First-principles data

HSE06 run on Mg2CdZn2Se5 [Cmc21] finished: calculated E_gap = 2.77 eV
HSE06 run on Ta3N5 [Cmcm] finished: calculated E_gap = 2.26 eV
GGA-PBEsol run on Ba8In2Ga [C2/m] finished: calculated E_gap = 0.00 eV
HSE06 run on CdZnGe2As4 [I-4] finished: calculated E_gap = 0.79 eV
r²SCAN run on La3Mn4Sn4 [Immm] finished: calculated E_gap = 0.00 eV
r²SCAN run on Er6Ni2Sn [Immm] (remark: 4f levels left out) finished: calculated E_gap = 0.00 eV
DD-r2SCANH run on MgSiO3 post-perovskite [Cmcm] finished: calculated E_gap = 9.00 eV [expt.: MgSiO3 (enstatite, Pbca): band gap = 8.8 eV (300 K, normal-incidence specular reflectance)]
r²SCAN run on Ca4Pd3 [C2/c], no spin finished: calculated E_gap = 0.00 eV
r²SCAN run on BaFeO4 (barium ferrate(VI)) [I41/a] finished: calculated E_gap = 1.60 eV
HSE06 run on NaZn2GaTe4 [I-42m] finished: calculated E_gap = 1.92 eV
HSE06 run on Li2CaSiO4 (lithium calcium orthosilicate) [I-42m] finished: calculated E_gap = 7.22 eV
r2SCAN+rVV10 run on BiPS4 [Ibca] finished: calculated E_gap = 1.78 eV
HSE06 run on Ge7Si9 [P1] finished: calculated E_gap = 1.07 eV
HSE06 run on SbAs2S4 [P1] finished: calculated E_gap = 1.68 eV
r2SCAN+rVV10 run on CsLaCdTe3 [Cmcm] finished: calculated E_gap = 2.09 eV
G0W0 with spin-orbit coupling run on Mg2ZnS3 [Cmc21] finished: calculated E_gap = 4.92 eV
r²SCAN run on CaOsSi2 [Cmcm] finished: calculated E_gap = 0.00 eV
r²SCAN run on Zr3Co4Ge2Si2 [Immm] finished: calculated E_gap = 0.00 eV
r2SCAN+U run on CaCoF6 [R-3] finished: calculated E_gap = 2.08 eV
r2SCAN+U run on BiCoO(AsO4) [P-1] finished: calculated E_gap = 3.32 eV
r²SCAN run on chalcopyrite-type LiPN2 finished: calculated E_gap = 4.35 eV
HSE06 run on Al2SiTe [Pna21] finished: calculated E_gap = 1.62 eV
TASK run on 1T-zirconium(IV) telluride finished: calculated E_gap = 0.00 eV
G0W0 with spin-orbit coupling run on Li2Ga7 [R3m] finished: calculated E_gap = 0.20 eV